DFT results

With r2SCAN+rVV10, we obtain for TiSnSeTe3 (space group P3m1) a density of electronic states g(E) within roughly 0.2 eV on either side of the Fermi level of 0.541 states/eV per atom.

With r2SCAN, we obtain for tetragonal BiInMg₂ (space group P4/mmm, no. 123) a V/N of 24.9 Å³ per atom.

With PET-MAD-S 1.6 (machine-learned potential), we obtain for tetragonal InCuCa₂S₄ (space group I4̄2m, no. 121) a Hill shear modulus of 8.52 GPa, an aggregate Young's modulus Y (VRH) of 24.24 GPa, a c11 of 56.72 GPa, a c12 of 49.09 GPa, a c13 of 47.21 GPa and a c33 of 67.63 GPa.

Calculations on ZrPd2In (space group Fm-3m) with LDA yield a density of electronic states g(E) within roughly 0.2 eV on either side of the Fermi level of 0.664 states/eV per atom and an average vF of 3.917 10⁵ m/s.

With r2SCAN, we obtain for monoclinic AlGa₂PTe₃ (space group Cm, no. 8) a V/N of 27.9 Å³ per atom.

Calculations on hexagonal Fe₃Ir₃CrV (space group P6̄m2, no. 187) with MACE-MPA-0 (machine-learned potential) yield a c44 of 76.11 GPa, a VRH Poisson's ratio of 0.255, an aggregate compressional wave velocity VP of 4.887 km/s, a shear sound speed (polycrystalline) of 2.801 km/s and a Debye temperature from elastic constants of 394.7 K.

Calculations on rhombohedral BAl₆P₆As (space group R3m, no. 160) with PBEsol yield a c13 of 49.65 GPa, a c33 of 187.4 GPa, a c44 of 40.96 GPa, a VRH Poisson's ratio of 0.279, a theoretical Vickers hardness (Hv, empirical model) of 6.917 GPa and an aggregate compressional wave velocity VP of 7.543 km/s.

With LAK, we obtain for orthorhombic MoTaN₂ (space group Pmn2₁, no. 31) a density of electronic states g(E) within roughly 0.2 eV on either side of the Fermi level of 0.487 states/eV per atom.

Calculations on GaNbO4 (space group P2/c) with PBEsol (remark: doubtful) yield a hole conductivity effective mass (directional harmonic mean) of 2.085 m₀.

With HSE06, we obtain for tetragonal SnNi₆W (space group P4/mmm, no. 123) a c33 of 275.3 GPa, a c44 of 25.12 GPa, a VRH Poisson's ratio of 0.387, an aggregate compressional wave velocity VP of 4.954 km/s, a shear sound speed (polycrystalline) of 2.124 km/s and a Debye temperature from elastic constants of 311.4 K.

Calculations on orthorhombic Mo₅Ta₃ (space group Fmmm, no. 69) with HSE06 (remark: without LO-TO splitting) yield a highest Γ-point phonon frequency of 255 cm^-1.

Calculations on tetragonal CdAgNaSiTe₄ (space group I4̄, no. 82) with HISS yield a theoretical band gap of 2.39 eV.